Computed values

Q: What does r²SCAN give for Be2YbAs2 (No. 164)?
A: The E_form is -0.76 eV/atom.

Q: What does r²SCAN give for IrLaO3 (No. 63)?
A: The E_form is -2.21 eV/atom.

Task: estimate the GGA-PBE result for CaSb2O6 (No. 136).
Answer: E_form -1.73 eV/atom

Q: What does r²SCAN+rVV10 give for Cs8Co2S5Br3 (Cm) (remark: the magnetic order is undecided)?
A: The magnetization M is 0.00 μB/atom.

Q: What does r²SCAN+rVV10 give for VRbS2 (No. 15)?
A: The E_form is -1.30 eV/atom.

Task: estimate the r²SCAN+rVV10 result for alpha-NaFeO2-type HfSrN2 (No. 166).
Answer: density 8.63 g/cc, decomposition energy (negative if stable) -90 meV atom⁻¹ and cohesion energy 6.23 eV/atom

Task: estimate the r²SCAN+U result for FeO (C2/c).
Answer: current spin polarization along the optimal direction 0.0 %, maximum altermagnetic spin splitting 0.00 eV, mean altermagnetic spin-splitting energy ⟨ΔE⟩ 0.000 eV and altermagnetic (AM) stabilisation energy ΔE = min(E_non-AM) − min(EAM) -6.7 meV per magnetic atom

Q: What does DD-RSH-CAM with spin-orbit coupling give for Hg2P2Se6 (C2/c)?
A: The calculated band gap is 2.23 eV.

Q: What does r²SCAN+U give for Li2Fe3RuO8 (P63mc)?
A: The current spin polarization along the optimal direction is 0.0 %, the maximum altermagnetic spin splitting is 0.00 eV, the mean altermagnetic spin-splitting energy ⟨ΔE⟩ is 0.000 eV and the altermagnetic (AM) stabilisation energy ΔE = min(E_non-AM) − min(EAM) is -28.1 meV per magnetic atom.

Task: estimate the DFT-LDA result for PbTlTi6N (No. 99).
Answer: cell volume per atom 15.4 Å³ per atom

Q: What does HSE give for AlLiS2 (No. 26)?
A: The calculated min. direct gap is 4.43 eV, the density is 2.06 g/cc and the decomposition energy (negative if stable) is 11 meV atom⁻¹.

Q: What does r²SCAN give for RbBF4 (No. 141)?
A: The ε∞ (r2SCAN) is 1.86.